DFT results

Crystal; Space group; Case; Functional; Result
Sr2LaInSe4; P2/m, no. 10; -; r2SCAN+rVV10; bulk modulus 46 GPa
C16H20CaO12P2; P-1, no. 2; -; r2SCAN+rVV10; volume 9.5 Å³/atom
KPbTiCl6; Cc; -; hybrid DFT (HSE06); computed band gap 2.73 eV
Pd6ZnAl; Cmmm, no. 65; -; DFT (r2SCAN); "electrons per atom (filled shells, Pd 4d) 9.4; band centre from the Fermi level (filled shells, Pd 4d) -2.65 eV; electrons per atom (filled shells, Zn 3d) 10; band centre from the Fermi level (filled shells, Zn 3d) -6.93 eV; electrons per atom (filled shells, Al 3p) 2.0; band centre from the Fermi level (filled shells, Al 3p) -3.76 eV"
RbMnP3O9; Pnma, no. 62; -; r2SCAN+U; formation energy -2.48 eV/atom
Ba6SnN2; C2/c; 119Sn Mössbauer spectrum; r2SCAN+rVV10; "isomer shift against CaSnO3 or SnO2 (Sn) 1.99 mm/s; quadrupole splitting (Sn) -0.41 mm/s; field gradient Vzz (Sn) 4.93 ×10²¹ V/m²; field gradient's asymmetry (Sn) 0.10"
SrCuAsSe3; P21/m; -; DFT (r2SCAN); "mean Bader basin volume (Sr) 19.5 Å³; mean Bader basin volume (Cu) 13.6 Å³; mean Bader basin volume (As) 17.3 Å³; mean Bader basin volume (Se) 30.8 Å³"
Mn2Rh9Pd; P4/mmm, no. 123; -; DFT (r2SCAN); "plasma frequency 4.34 eV; rms Fermi velocity 2.90 ×10⁵ m/s; resistivity times mean free path 8.38 ×10⁻¹⁶ Ω m²; lowest plasma frequency 3.07 eV; highest plasma frequency 4.85 eV; resistivity times mean free path along best axis 6.86 ×10⁻¹⁶ Ω m²"
zinc aluminum sulfide; I-4, no. 82; -; DFT (r2SCAN); "hole mass (in the ab plane) 1.9 m_e; hole mass (along c) 2.1 m_e"
AuRhF6; R-3, no. 148; -; DFT (r2SCAN); "bulk over shear modulus 2.20; longitudinal sound speed 3.32 km/s; transverse sound speed 1.77 km/s; mean sound speed 1.97 km/s; Debye temperature 250 K; minimum lattice thermal conductivity 0.69 W/(m K)"
LaAuH; P4/nmm, no. 129; -; DFT (r2SCAN); "colour CIELAB (L*) 64; colour CIELAB (a*) 10; colour CIELAB (b*) -5; colour CIELAB (C*) 11"
Li2MgN2H2; Pbcn, no. 60; -; DFT (r2SCAN); "hole mass (along c) 0.72 m_e; hole mass (along b) 1.9 m_e; hole mass (along a) 2.6 m_e"
CeMn2SnO6; R3, no. 146; -; r2SCAN+U; "nearest neighbours (Sn–O) 2.06 Å; nearest neighbours (Mn–O) 2.09 Å; nearest neighbours (Ce–O) 2.21 Å"
NbFeGa; P-62m, no. 189; -; DFT (r2SCAN); largest spin moment within a sphere 2.23 μB
C11H19NO4; P1, no. 1; -; r2SCAN+rVV10 shifted to the HSE06 gap; "refractive index at 589 nm (at 49° from a) 1.53; refractive index at 589 nm (at 16° from c) 1.61; refractive index at 589 nm (at 41° from b) 1.63"
YHfAl4; F-43m, no. 216; -; DFT (r2SCAN); "field gradient Vzz (Y) 0.00 ×10²¹ V/m²; field gradient Vzz (Hf) 0.00 ×10²¹ V/m²; field gradient Vzz (Al) 0.77 ×10²¹ V/m²; field gradient's asymmetry (Al) 0.00; quadrupole coupling size (Al) 2.72 MHz; highest NQR line (Al) 0.816 MHz"